Q: What does transition-state theory on r2SCAN+rVV10 give for the reaction RuO4 → RuO3* + O* at a full inhibitor layer of butylphosphonic acid (bound by BuPO3H2 → PC4H10O3* + ½ H2; 5.4 per nm²) on bare Cu(111) (1.48 nm² cell, gas at 10 Pa) (remark: not checked against measurements; a higher saddle may lie on the way; from a constrained structure, not a true saddle; the adsorbed precursor is ionized, so this holds only at about one per cell; the inhibitors move aside, over an unknown barrier; the product can fall back, so it assumes a further step that takes 1 s; with estimated vibrations)?
A: The log10 of the net rate per site in s⁻¹, ignoring competing reactions (150 °C) is -18.5, the log10 of the net rate per site in s⁻¹, ignoring competing reactions (250 °C) is -17.3 and the log10 of the net rate per site in s⁻¹, ignoring competing reactions (350 °C) is -16.5.

Q: What does r2SCAN give for the (110) 180° DW in the tetragonal phase of BaTiO3 (with a and b clamped to SrTiO3) (remark: not checked against measurements)?
A: The wall energy is 29 mJ/m², the barrier for the whole wall to move one step is 93.5 mJ/m² and the change in polarization across the wall is 99.5 μC/cm².

Task: estimate the ωB97M-V//ωB97X-D3(BJ) result for gaseous SiI(NMe2) (name: (dimethylamido)iodosilicon).
Answer: change in the cation's energy on relaxing from the neutral's geometry -0.36 eV and change in the anion's energy on relaxing from the neutral's geometry -0.50 eV

Q: What does ωB97M-V//ωB97X-D3(BJ) give for gaseous TaCl5(OH2) (name: aquapentachlorotantalum)?
A: The Cl 3p share of the orbital emptied by vertical ionization is 100 % and the root-mean-square radius of the orbital emptied by vertical ionization is 2.4 Å.

Task: estimate the LAK on r2SCAN geometries result for an O atom (bonded to 1 In, 1 Ga and 1 Zn; 2.96 Å from the defect) at an O vacancy holding one H (charge -1; as H on metal; the missing O was bonded to 1 In, 1 Ga and 1 Zn; nearest metals Zn at 2.0 Å, In at 2.1 Å, Ga at 2.2 Å, Ga at 2.6 Å and Ga at 2.9 Å) in amorphous InGaZnO4 (remark: such values missed their lab check; a learned potential made the glass; it may ionize in a larger cell; metals trap two of the electrons, and in HSE06 such forms are almost never as stable as charge +1).
Answer: quadrupole coupling C_Q of ¹⁷O 5.15 MHz

Task: estimate the transition-state theory on PBE0-D3(BJ) result for the gas-phase reaction BiEt3 + H2O → BiEt2(OH) + C2H6 (remark: not checked against measurements; the barrier from the reactants' complex may be much higher).
Answer: log10 of the rate per molecule in s⁻¹ under 100 Pa of the co-reactant (200 °C) -13.8, log10 of the rate per molecule in s⁻¹ under 100 Pa of the co-reactant (300 °C) -10.9 and log10 of the rate per molecule in s⁻¹ under 100 Pa of the co-reactant (400 °C) -8.8

Q: What does optB88-vdW//rev-vdW-DF2 give for the reaction Mo(PhEt)* → Mo* + PhEt* on Mo(110) precovered with 8.0 O per nm² (1.12 nm² cell, PhEt: ethylbenzene) (remark: the same calculation in rev-vdW-DF2 missed its lab check on clean surfaces' barriers; the clean surface was searched harder than the layer; only an estimate, as no saddle converged; it binds differently on the clean surface)?
A: The energy of the transition state less that on the clean surface, both relative to the gas is 2.32 eV.

Task: estimate the binary-encounter-Bethe (BEB) theory on Hartree-Fock orbitals with an ωB97M-V threshold result for gaseous RuOBr3 (name: tribromooxoruthenium) (remark: not checked against measurements; Hartree-Fock's electronic state may differ from DFT's).
Answer: total electron-impact ionization cross section at 70 eV 16.3 Å², total electron-impact ionization cross section at 100 eV 15.7 Å², total electron-impact ionization cross section at 200 eV 12.4 Å², total electron-impact ionization cross section at 500 eV 7.23 Å² and total electron-impact ionization cross section at 1000 eV 4.38 Å²

Q: What does transition-state theory on ωB97M(2)//PBE0-D3(BJ) give for the gas-phase reaction WO2I2 + NH3 → WO2I(NH2) + HI (remark: not checked against measurements; the barrier from the reactants' complex may be much higher)?
A: The log10 of the rate per molecule in s⁻¹ under 100 Pa of the co-reactant (200 °C) is -6.3, the log10 of the rate per molecule in s⁻¹ under 100 Pa of the co-reactant (300 °C) is -4.8 and the log10 of the rate per molecule in s⁻¹ under 100 Pa of the co-reactant (400 °C) is -3.6.

Task: estimate the r2SCAN ΔSCF on r2SCAN+rVV10 geometries result for a surface Ir atom (bonded to 9 Ir, and to C of the adsorbate; 1.2 Å below the adsorbate-free surface's top heavy atom; one of 2 alike) beside reacted Mo(CO)6 (split into C5MoO5 (on Ir and O) and CO (on Ir)) on Ir(111) with a quarter monolayer of O adsorbed at fcc hollows in a (2×2) pattern (coverage 0.98 per nm²) (remark: its lab check passed, but had no case like this; other products may be lower).
Answer: core-level Ir 4f7/2 binding energy (from the Fermi level, calibrated to one measured line) 60.39 eV, core-level Ir 4f7/2 binding-energy shift (relative to the substrate's own line) -0.42 eV, initial-state part of the Ir 4f7/2 shift (relative to the substrate's own line) -0.52 eV and final-state (screening) part of the Ir 4f7/2 shift (relative to the substrate's own line) 0.10 eV

Task: estimate the r2SCAN result for an In atom (bonded to 5 O; 2.93 Å from the defect) at interstitial H (charge +1; as a hydroxyl; nearest metals Zn at 2.4 Å, Zn at 2.4 Å, In at 2.5 Å, Zn at 2.8 Å and In at 2.9 Å) in amorphous In-Ga-Zn oxide (In:Ga:Zn = 5:1:6) (remark: such values missed their lab check, which had only other elements; a learned potential made the glass).
Answer: quadrupole coupling C_Q of ¹¹⁵In 233 MHz and field-gradient asymmetry η 0.80

Q: What does ωB97X-D3(BJ) give for gaseous SbO2Cl⁺ (doublet, cation of: chlorodioxoantimony)?
A: The Hirshfeld charge on the Sb atom is 1.09 e, the least positive Hirshfeld charge on one O atom is -0.23 e, the most positive Hirshfeld charge on one O atom is -0.02 e, the Hirshfeld charge on the Cl atom is 0.16 e, the Hirshfeld spin population on the Sb atom is 0.04 and the lowest Hirshfeld spin population on one O atom is -0.02.

Task: estimate the PBE0-D3(BJ)//ωB97X-D3(BJ) result for the Cl⁻ + ZrCl3(CO)⁺ ion-pair channel of gas-phase ZrCl4(CO) under electron impact (remark: not checked against measurements).
Answer: thermochemical threshold energy at 0 K 8.18 eV

Q: What does RPBE//rev-vdW-DF2 give for the reaction Zr(N(CH3)2)(Cp)* → Zr(N(CH3)2)* + (Cp)* on Si-terminated ZrSi2(021) (axes c < a < b) (remark: this method puts whole depositions too far uphill)?
A: The reaction energy (each species adsorbed separately) is 0.71 eV.

Task: estimate the PBEsol ΔSCF on r2SCAN+rVV10 geometries result for a C atom (in C6H18HfN3; bonded to 3 H and N; one of 6 alike) of the adsorbed product of the step O-H* + HfCp(NMe2)3 → O-Hf(NMe2)3* + CpH on hydroxylated α-cristobalite SiO2(101) (single silanols, 4.9 OH/nm²) (coverage 0.61 per nm²) (remark: its lab check passed, but had no case like this; the product may have lower forms).
Answer: core-level C 1s binding energy (from the vacuum level of the adsorbate-free surface, calibrated to one measured line) 290.75 eV

Q: What does PBE0-D3(BJ) give for the gas-phase reaction Mo(EtCp)2H2 → Mo(EtCp)2H + H?
A: The Mo-H distance to the leaving ligand in the reactant is 1.674 Å, the total Wiberg-Mayer bond order to the leaving ligand is 0.76, the relaxed force constant of the bond that breaks is 214 N/m, the Bader charge on the leaving ligand in the reactant is -0.26 e and the electronic dissociation energy to unrelaxed fragments is 296 kJ/mol.

Task: estimate the LAK + defect scattering theory result for N_i in moly disilicide (MoSi2) in I4/mmm (remark: not checked against measurements; only the initial slope, as a whole at.% may add far less).
Answer: residual resistivity in the dilute limit (averaged over directions) 144 μΩ cm per at.%

Q: What does ωB97M-V/C-PCM//B3LYP-D4 give for water attack on cluster-modeled SiO2 (Si(OSiH3)(OH)F-OSiH3) with Si-O bond rupture in aqueous solution (3 further explicit waters, in pure water, associative path) (remark: this method missed its lab check)?
A: The Gibbs energy of the reactant complex relative to the separated reactants (25 °C) is 16.7 kJ/mol, the Gibbs energy of the first transition state relative to the separated reactants (Si-O forms, 25 °C) is 39.3 kJ/mol, the Gibbs energy of the first intermediate relative to the separated reactants (adduct, 25 °C) is 33.9 kJ/mol, the Gibbs energy of the second transition state relative to the separated reactants (3 H transfers, 25 °C) is 69.3 kJ/mol, the Gibbs energy of the second intermediate relative to the separated reactants (adduct, 25 °C) is 50.1 kJ/mol and the Gibbs energy of the third transition state relative to the separated reactants (Si-O breaks, 25 °C) is 53.6 kJ/mol.

Task: estimate the PBE0-D3(BJ) result for gaseous TaEt3 (remark: a ground state's spin is unsure).
Answer: Ta-C distance (centre to ligand) 2.049 Å, intrinsic atomic orbital charge on the central Ta 0.77 e and Bader charge on the central Ta 1.48 e

Q: What does PBEsol on HSE06 geometries give for the model's 18 Ga atoms bonded to four As in the In0.5Ga0.5As in a stack of Al2O3/In0.5Ga0.5As(110) (remark: atoms' shifts narrowly missed their lab check; one small model of the interface; the alloy is an ordered stand-in)?
A: The mean initial-state Ga 2p binding-energy shift (relative to the mean line inside the In0.5Ga0.5As) is 0.00 eV, the lowest initial-state Ga 2p binding-energy shift (relative to the mean line inside the In0.5Ga0.5As) is -0.07 eV and the highest initial-state Ga 2p binding-energy shift (relative to the mean line inside the In0.5Ga0.5As) is 0.06 eV.

Q: What does r2SCAN+rVV10 give for a 4-atom nickel cluster on the bare (0001) face of β-Si3N4 (unreacted with the surface) (remark: this method missed its lab check; an atom lies within the surface; the surface is metastable, as it has a lower form)?
A: The energy of the heaped or upright form less the flat-lying form is 0.93 eV.

Q: What does r2SCAN give for GaP in F-43m (in tension along [100], other stresses relaxed)?
A: The transverse strain (along [010], at 15% tensile strain) is -3.2 %, the transverse strain (along [010], at 17.5% tensile strain) is -3.5 %, the transverse strain (along [010], at 20% tensile strain) is -3.7 %, the transverse strain (along [010], at 22.5% tensile strain) is -3.9 %, the transverse strain (along [010], at 25% tensile strain) is -4.0 % and the transverse strain (along [010], at 27.5% tensile strain) is -4.2 %.

Q: What does PBE0-D3(BJ)//ωB97X-D3(BJ) give for gaseous TiCl(NH3) (name: amminechlorotitanium) (remark: a ground state's spin is unsure)?
A: The electronic energy of the doublet relative to the quartet is 0.33 eV.

Q: What does RPA on r2SCAN's orbitals give for an extra Li atom in borophosphosilicate glass with three B and two P to 14 Si (charge +1, mean over cells) (remark: not checked against measurements; the glass is a bond-switching model; from 1 of 2 cells)?
A: The change from r2SCAN in the barrier to migrate 10 Å from its lowest site is 0.01 eV.

Task: estimate the ωB97M-V/SMD//B3LYP-D4 with no outer waters result for aqueous [B(H2PO4)(OH)2] (trigonal planar, singlet, ligand bound by 1 phosphoryl O, protonated at phosphoryl O ×2; ligand, in any protonation state: phosphate).
Answer: Wiberg bond order from B to the ligand's phosphoryl O 0.85 and Wiberg bond order from B to hydroxide 1.04

Q: What does binary-encounter-Bethe (BEB) theory on Hartree-Fock orbitals with an ωB97M-V threshold give for gaseous MnCp2 (name: bis(cyclopentadienyl)manganese) (remark: not checked against measurements; its ionization threshold is unsure; Hartree-Fock's electronic state may differ from DFT's; a ground state's spin is unsure)?
A: The total electron-impact ionization cross section at 8 eV is 0.535 Å², the total electron-impact ionization cross section at 10 eV is 1.50 Å², the total electron-impact ionization cross section at 12 eV is 2.96 Å², the total electron-impact ionization cross section at 15 eV is 5.21 Å², the total electron-impact ionization cross section at 20 eV is 10.1 Å² and the total electron-impact ionization cross section at 30 eV is 17.6 Å².

Q: What does B2GP-PLYP-D3(BJ)//ωB97X-D3(BJ) give for the gas-phase dissociative electron attachment e⁻ + Ni(vtms)(CO)2 → Ni(CO)2⁻ + SiMe3(vinyl) (vtms: vinyltrimethylsilane) (remark: not checked against measurements; the double hybrid and the other functionals disagree; spin-contaminated)?
A: The thermochemical threshold energy at 0 K is 3.05 eV.

Q: What does non-spin-polarized r2SCAN+rVV10//rev-vdW-DF2 give for the reaction cyclo[C(CHCH3)CHCHCHCH]* → cyclo[C(CH)CHCHCHCH]* + CH3* on δ-Ni2Si(100) (remark: the same calculation in rev-vdW-DF2 missed its lab check; these minima needn't be the lowest)?
A: The forward barrier from the local minimum just before the transition state is 1.228 eV and the reverse barrier from the local minimum just after the transition state is 0.148 eV.

Task: estimate the r2SCAN result for an In atom (neighbours O at 2.08, 2.08, 2.09, 2.10 and 2.26 Å; nearest metal Ga at 3.29 Å; 6.06 Å from the defect) at an O vacancy holding one H (charge 0; as H on metal; the missing O was bonded to 2 In and 1 Ga; nearest metals Ga at 1.8 Å, In at 2.3 Å, In at 2.6 Å, In at 3.7 Å and In at 3.7 Å) in amorphous In-Ga oxide (In:Ga = 1:1) (remark: a learned potential made the glass; it may ionize in a larger cell; this form is never the stable one in HSE06).
Answer: net s spin on the atom (in its PAW sphere) 0.004 electrons, net p spin on the atom (in its PAW sphere) 0.001 electrons and net d spin on the atom (in its PAW sphere) 0.000 electrons

Q: What does ωB97M(2)//PBE0-D3(BJ) give for the gas-phase reaction YCp2(NiPr2) → YCp2 + NiPr2 (remark: not checked against measurements)?
A: The bond dissociation enthalpy at 298 K is 354.0 kJ/mol.

Task: estimate the r2SCAN with HSE06 band edges result for Sb_Ti in anatase titanium(IV) oxide (in the growth that favours it most, with chemical potentials relative to the elements of -0.57 eV for Sb and -6.08 eV for Ti) (remark: not checked against measurements).
Answer: formation energy with Fermi level at valence band top (charge +1) -2.67 eV and formation energy with Fermi level in mid gap -0.85 eV

Q: What does a collision-limit estimate on PBE0-D3(BJ) give for the gas-phase reaction MoCl(OH)4 → Mo(OH)4 + Cl (remark: not checked against measurements)?
A: The log10 of an upper bound on the high-pressure rate constant in s⁻¹ (200 °C) is -17.6, the log10 of an upper bound on the high-pressure rate constant in s⁻¹ (300 °C) is -11.5 and the log10 of an upper bound on the high-pressure rate constant in s⁻¹ (400 °C) is -7.2.